Simulation summary

amorphous InGaZnO4 generated with a cooling rate of 270 K/ps, Ga atom (neighbours O at 1.88, 1.95, 1.99 and 1.99 Å; H at 1.68 Å; nearest metal Ga at 2.80 Å; 1.68 Å from the defect) at an O vacancy holding one H (charge -1; as H on metal; the missing O was bonded to 1 In, 1 Ga and 2 Zn; nearest metals Ga at 1.9 Å, In at 2.2 Å, Zn at 2.2 Å, Zn at 2.7 Å and Zn at 3.6 Å) by r2SCAN meta-GGA (remark: such values missed their lab check; a learned potential made the glass; it may ionize in a larger cell; metals trap two of the electrons, and in HSE06 such forms are almost never as stable as charge +1; the sign means little, as η is near 1) -> ⁷¹Ga quadrupole coupling C_Q (eQV_zz/h) -7.7 MHz, η (EFG) 0.95
SiGe (F-43m) with Sb on 1.56% of the Ge sites (3.7×10²⁰ cm⁻³), ordered alloy, periodic array of neutral dopants, at the undoped r2SCAN lattice, no spin-orbit coupling by TASK on r²SCAN geometries (remark: the same calculation in HSE06 missed its lab check) -> calculated Δ(EC − EV) of the pristine host with the same density n of jellium-compensated electrons -0.013 eV, Drude effective mass of the pure host with as many conduction electrons on a homogeneous positive background 0.322 m0, unscreened plasma frequency of the undoped host with the same number of electrons in a jellium background 1.25 eV